DFT results

amorphous In-Ga-Zn oxide (In:Ga:Zn = 10:1:1), O atom (bonded to 3 In; 3.23 Å from the defect) at an O vacancy with one H 2.3 Å away (charge -1; as H on metal; the missing O was bonded to 3 In; the metals nearest to the vacant site are In at 1.5 Å, In at 1.9 Å, In at 2.3 Å, In at 3.1 Å and In at 3.5 Å) by LAK on r2SCAN geometries (remark: such values missed their lab check; a learned potential made the glass; it may ionize in a larger cell; metals trap two of the electrons, and in HSE06 such forms are almost never as stable as charge +1) → ¹⁷O C_Q 4.11 MHz